formula	symmetry	system	method	result
C$_6$Al$_2$Cl$_{10}$N$_2$S$_4$	P$\bar{1}$	at 0.5 GPa	BEEF-vdW	hole eff. mass (directional harmonic avg.) 2.920 m₀
AgAlSe$_2$O$_8$	C2/m	-	r²SCAN	electron effective mass 0.46 m₀